FeSi₂ [No. 123]
functional: r²SCAN
E_f: -0.2 eV atom⁻¹
expt.: formation enthalpy -77.8 kJ/mol (tetragonal)

BeSi3As2 [I-4m2], (001) surface
functional: r²SCAN
surface energy per unit area: 1.0 J m-2

GdYCu₂O₄ (101̄0) surface [No. 164]
functional: r²SCAN
surface energy per unit area: 0.8 J m-2

Li₂FeCoAs₂ [No. 115], double counting: fixed, bands: r2scan, kelvin: 600, wavelength: 5000
functional: r²SCAN+DMFT at 600 K with no U on the anions and a fixed double counting, paramagnetic, from the conductivity under 0.5 eV
DMFT plasma energy from the partial conductivity sum rule with a cutoff of 0.5 eV: 2.81 eV

Sc₂MoAs₂S₂ [No. 160]
functional: r²SCAN
magnetization M: 0.0 μ_B/atom

skutterudite PrOs₄P₁₂
functional: r²SCAN, from the Fermi surface
mean intraband plasma frequency: 1.69 eV

Zn4Ga2As3I5 [Pmm2]
functional: r²SCAN
volume: 29 Å³/atom

ordered LiW₂O₄I₁.₅Br₃.₅ [No. 2]
functional: r²SCAN+rVV10
thermal-conductivity-weighted median phonon mean free path at 300 K from r2SCAN BTE calculations: 6.4 nm
κL (avg., isotopically pure, 300 K, r2SCAN-BTE): 3.13 W/m·K
Γ_4ph/Γ_total of heat-carrying phonons at 300 K (r2SCAN, BTE): 11.0 %
phonon thermal conductivity κph in the direction where it is highest, from the Boltzmann equation with r2SCAN at 300 K: 5.73 W/m·K

Mn₃Fe (100) surface [No. 47]
functional: r²SCAN
surface energy per unit area: 1.8 J m-2

Fr₂Rb₂Se [No. 166]
functional: r²SCAN
E_f: -0.7 eV atom⁻¹

Pt₅InAs [No. 123]
functional: r²SCAN
calculated density: 16.84 g/cm^3
formation energy with respect to competing phases: -9 meV/atom
atomization energy per atom: 5.21 eV atom⁻¹
electronic density of states at the Fermi level N(EF): 0.14 per eV per atom

Ba2InSb3Te [Cm]
functional: r²SCAN
formation energy with respect to competing phases: 128 meV/atom

TaNbRe [No. 107]
functional: GGA-PBEsol
calculated density: 15.48 g/cm^3
formation energy with respect to competing phases: 7 meV/atom
electronic density of states at the Fermi level N(EF): 0.38 per eV per atom

Hf₂ZrO₃ [No. 189], temperature: 300
functional: Boltzmann equation in the hybrid HSE06
direction-averaged lattice thermal conductivity κ_lat at 300 K from the HSE06 phonon BTE: 29.65 W/m·K
κL along the lowest-κ direction at 300 K (HSE06, BTE): 29.05 W/m·K
κL,max/κL,min at 300 K (HSE06, BTE): 1.06
mean relative phonon linewidth at 300 K (BTE, HSE06): 0.57 %
κC/(κP + κC) at 300 K (phonon BTE, HSE06): 0.29 %

BeTe [P63mc]
functional: HSE
me* (HSE06, lightest direction): 0.32 m_0
largest principal electron effective mass (HSE06): 1.75 m_0
smallest HSE06 direct gap between the first and second conduction bands near the band edge: 0.00 eV
assured electron density-of-states effective mass (HSE06): 2.42 m_0
HSE06 minimum same-k energy spacing from the lowest conduction band to the next near the conduction band minimum (up to 5 eV): 0.00 eV

fcc Nd
functional: r²SCAN+rVV10
E_f: 0.0 eV atom⁻¹

Dy₆ReO₁₂ [No. 14]
functional: HSE
remark: 4f levels left out
calculated Eg: 2.2 eV

HfGeTe₄ [No. 36]
functional: rev-vdW-DF2
E_f: -0.5 eV atom⁻¹

Mg₄P₆N₁₂Te [No. 186]
functional: fully quasi-harmonic phonons in HSE06 (with r²SCAN's k-mesh correction)
full-QHA orientation-averaged linear expansion coefficient αL at 300 K with the HSE06 hybrid functional: 1.5 ×10⁻⁶ K⁻¹

NaScSi [No. 129]
functional: HSE
calculated min. direct gap: 1.01 eV

MgBeS₂ [No. 92]
functional: r²SCAN
calculated density: 2.15 g/cm^3
formation energy with respect to competing phases: 90 meV/atom
atomization energy per atom: 4.21 eV atom⁻¹

HgZnGeTe4 [I-4]
functional: r²SCAN+rVV10
G-modulus: 17 GPa
Young's modulus E: 44 GPa

Ag₃HgVO₄ [No. 160]
functional: HSE06 with spin-orbit coupling where it matters, averaged at 300 K, over all directions
average hole effective mass (HSE06): 2.17 m_0

HfTaCoNiSi2 [R3m]
functional: r²SCAN
bulk modulus: 190 GPa